Calculated properties

| crystal | symmetry | system | functional | remark | surface energy per unit area [J m-2] |
|---|---|---|---|---|---|
| yttrium bismuth oxide (YBiO<sub>4</sub>) | C2/c, #15 | (010) surface plane, 16.6-Å-thick slab | vdW-DF-C09 | doubtful: it includes the strain energy of another functional's geometry | 1.70 |
| IrCoCuAl intermetallic | F-43m, #216 | (110) surface plane, 8.2-Å-thick slab | SevenNet-0 (machine-learned potential) | - | 1.97 |
| tantalum vanadium molybdenum carbide (TaVMoC<sub>2</sub>) | R3m, #160 | (11-20) surface plane, 9.1-Å-thick slab | N12 | doubtful: it includes the strain energy of another functional's geometry | 3.32 |
| yttrium scandium indium nitride (Y<sub>2</sub>ScInN<sub>4</sub>) | Pmm2, #25 | (110) surface plane, 8.4-Å-thick slab | DFT-r2SCAN | - | 2.24 |
| La<sub>4</sub>AuAg<sub>2</sub>Ga intermetallic | R-3m, #166 | (10-10) surface plane, 4.6-Å-thick slab | DFT-HSE06 | doubtful: it includes the strain energy of another functional's geometry | 0.88 |
| palladium tin antimonide (Pd<sub>2</sub>Sn<sub>4</sub>Sb) | R-3m, #166 | (0001) surface plane, 9.5-Å-thick slab | OFR2 | doubtful: it includes the strain energy of another functional's geometry | 0.70 |
| YPd5Al2 | I4/mmm | (100) surface, 8.2 Å film | MACE-MPA-0 (machine-learned potential) | - | 1.35 |
| BaAg<sub>2</sub>SiSe<sub>2</sub>Te<sub>2</sub> (100) surface | C2, #5 | 11.0-Å-thick slab | DFT-r2SCAN | - | 0.23 |